Calculated properties

r²SCAN on r²SCAN+rVV10 geometries run on clean m-HfO2(001), surface O atom (bonded to 2 Hf, and to Mo of the adsorbate; 0.3 Å below the adsorbate-free surface's top heavy atom) beside intact adsorbed MoF6, 0.95 nm⁻² coverage (remark: the surface is metastable, as it has a lower form; partly dissociated, with a bond stretched by over 18%; at best metastable, as a reacted form is lower; a bond of the surface opens; less sure, as electrons probably drifted into a level that the hole pulls down) finished: Bader atomic charge q(O) in the core-hole final state, hole charge counted = -0.67 e